Simulation summary

Ce6NbO12 (R-3); r²SCAN; volumetric mass density: 6.48 g/cm^3; energy relative to the most stable decomposition products: -15 meV atom⁻¹; cohesive energy per atom: 7.03 eV per atom; DOS(EF): 0.92 per eV per atom
SnAgSbTe₃ (P3m1); r²SCAN; volumetric mass density: 6.79 g/cm^3; energy relative to the most stable decomposition products: 24 meV atom⁻¹; cohesive energy per atom: 2.73 eV per atom; DOS(EF): 0.02 per eV per atom